First-principles data

Os4Au5 (I4/mmm) | PET-OMat-S (machine-learned potential) | shear modulus (Hill average): 61.98 GPa | Young's modulus (Hill average): 168.8 GPa | elastic constant C11: 254.6 GPa | elastic constant C12: 151.2 GPa | elastic constant C13: 182.3 GPa | elastic constant C33: 318.4 GPa
scandium niobate (ScNbO4) (Cmmm, no. 65) | DFT-r2SCAN (remark: without LO-TO splitting) | highest zone-center phonon frequency: 804 cm⁻¹